DFT results

- carbon disulfide in No. 205, (001) in-plane biaxial strain of +1.6%: rev-vdW-DF2 energy relative to the unstrained structure 0.230 meV/atom, half-trace of the in-plane stress tensor (compression negative) 0.160 GPa
- Pb4Sn2S3Se3 in No. 8, (100) in-plane biaxial strain of -1%: r2SCAN energy relative to the unstrained structure 0.953 meV/atom, half-trace of the in-plane stress tensor (compression negative) -0.431 GPa
- CaPb3 in No. 221, (001) in-plane biaxial strain of -1%: PBEsol energy relative to the unstrained structure 0.922 meV/atom, half-trace of the in-plane stress tensor (compression negative) -0.492 GPa
- Rb2AgLaCl6 in No. 225, (110) in-plane biaxial strain of -1.5%: PBEsol energy relative to the unstrained structure 1.273 meV/atom, half-trace of the in-plane stress tensor (compression negative) -0.469 GPa
- Hg2PoTe in No. 123, +3% [110] uniaxial strain, lateral dimensions fixed: PBEsol (remark: doubtful) energy relative to the unstrained structure 7.693 meV/atom
- Cu2TiSe2Te in No. 44, under biaxial strain of +3% in the (001) plane, other dimensions fixed: PBEsol energy relative to the unstrained structure 15.97 meV/atom, half-trace of the in-plane stress tensor (compression negative) 3.737 GPa
- tantalum diarsenide in No. 12, +3% [010] uniaxial strain, lateral dimensions fixed: r2SCAN energy relative to the unstrained structure 11.39 meV/atom, uniaxial normal stress (compression negative) 6.624 GPa
- CdHgZn3Se5 in No. 44, under biaxial strain of +3% in the (001) plane, other dimensions fixed: MACE-MPA-0+D3(BJ) (machine-learned potential) energy relative to the unstrained structure 15.08 meV/atom, half-trace of the in-plane stress tensor (compression negative) 2.978 GPa
- TiPt2Al in No. 123, (001) in-plane biaxial strain of -2%: r2SCAN (remark: doubtful) energy relative to the unstrained structure 7.177 meV/atom
- β-beryllium oxide, (001) in-plane biaxial strain of +0.5%: PET-OMAD-S+D3(BJ) (machine-learned potential) energy relative to the unstrained structure 0.429 meV/atom, half-trace of the in-plane stress tensor (compression negative) 1.950 GPa
- Rb2MgCdF6 in Fm-3m, -2% biaxial strain in the (001) plane: r2SCAN energy relative to the unstrained structure 6.745 meV/atom, half-trace of the in-plane stress tensor (compression negative) -3.364 GPa
- alpha-GeTe in R3m, +4.5% shear strain between [1-100] and [11-20]: PBEsol energy relative to the unstrained structure 7.176 meV/atom, shear stress component 1.942 GPa
- Nb2Mo5W5 in No. 13, (001) in-plane biaxial strain of -0.5%: CHGNet 0.3.0 (machine-learned potential) energy relative to the unstrained structure 0.589 meV/atom, half-trace of the in-plane stress tensor (compression negative) -1.137 GPa
- In3Ga4BSb8 in No. 156, -1.2% [11-20] uniaxial strain: PET-MAD-S 1.6 (machine-learned potential) energy relative to the unstrained structure 0.932 meV/atom, uniaxial normal stress (compression negative) -0.827 GPa
- Hf4PtPd in No. 123, (001) in-plane biaxial strain of +0.75%: MACE-MPA-0 (machine-learned potential) energy relative to the unstrained structure 1.064 meV/atom, half-trace of the in-plane stress tensor (compression negative) 1.185 GPa
- TiCo8 in No. 139, -2.4% [001] uniaxial strain: MEAM (force field) energy relative to the unstrained structure 2.827 meV/atom, uniaxial normal stress (compression negative) -3.295 GPa
- Mg2ZnHgSe4 in No. 8, -1% [100] uniaxial strain: BEEF-vdW energy relative to the unstrained structure 0.507 meV/atom, uniaxial normal stress (compression negative) -0.577 GPa
- KHg4Bi3 in P4/mmm, -4.5% biaxial strain in the (001) plane, other dimensions held: r2SCAN energy relative to the unstrained structure 40.77 meV/atom, half-trace of the in-plane stress tensor (compression negative) -4.969 GPa
- D024 TiPt3, (0001) in-plane biaxial strain of +2%: PET-OMAD-S (machine-learned potential) energy relative to the unstrained structure 15.25 meV/atom, half-trace of the in-plane stress tensor (compression negative) 7.856 GPa
- HgCdSeTe in No. 156, +1.2% [1-100] uniaxial strain: PET-MAD-S 1.6 (machine-learned potential) energy relative to the unstrained structure 0.377 meV/atom, uniaxial normal stress (compression negative) 0.369 GPa
- Sr2Au2PAs in No. 187, +1.2% [11-20] uniaxial strain: MACE-MPA-0 (machine-learned potential) energy relative to the unstrained structure 1.028 meV/atom, uniaxial normal stress (compression negative) 1.128 GPa
- TaV2Ge2 in No. 127, +2% [100] uniaxial strain, lateral dimensions fixed: MACE-MPA-0 (machine-learned potential) energy relative to the unstrained structure 5.538 meV/atom, uniaxial normal stress (compression negative) 5.777 GPa
- NiAg8 in I4/mmm, +2.25% shear strain between [001] and [100]: r2SCAN energy relative to the unstrained structure 1.456 meV/atom, shear stress component 1.218 GPa
- Ni7Ge in No. 187, (0001) in-plane biaxial strain of +1.2%: r2SCAN (remark: doubtful) energy relative to the unstrained structure 3.304 meV/atom, half-trace of the in-plane stress tensor (compression negative) 4.174 GPa